DFT results

- cubic LuNiCu<sub>4</sub> [#216]: r2SCAN, from the optical spectrum ħω_p (Drude) 4.59 eV
- cubic NiAlSi [#216]: r2SCAN, from the optical spectrum ħω_p (Drude) 7.35 eV
- BaMg2RhH8 [Pmmm], wavelength: 633, thickness: 10: PBEsol, from the optical spectrum ħω_p (Drude) 3.49 eV
- tetragonal YOTeI [#129]: r2SCAN+rVV10, from the optical spectrum ħω_p (Drude) 3.54 eV
- cubic CuAs<sub>2</sub> [#205]: r2SCAN, from the optical spectrum ħω_p (Drude) 5.13 eV
- trigonal Pt<sub>2</sub>Ga<sub>3</sub> [#164]: r2SCAN, from the optical spectrum ħω_p (Drude) 5.41 eV
- AuGa5 [I4/mcm], wavelength: 633, thickness: 10: PBEsol, from the optical spectrum ħω_p (Drude) 6.07 eV
- orthorhombic Zr<sub>3</sub>CTe [#63]: r2SCAN, from the optical spectrum ħω_p (Drude) 2.56 eV
- monoclinic Mo<sub>2</sub>SbS<sub>2</sub> [#11]: r2SCAN, from the optical spectrum ħω_p (Drude) 2.69 eV
- rhombohedral CaAs<sub>9</sub> [#166]: r2SCAN, from the optical spectrum ħω_p (Drude) 3.33 eV
- rhombohedral Li<sub>9</sub>Hg [#166]: r2SCAN, from the optical spectrum ħω_p (Drude) 5.20 eV
- cubic Li<sub>2</sub>PdCd [#225]: r2SCAN, from the optical spectrum ħω_p (Drude) 7.52 eV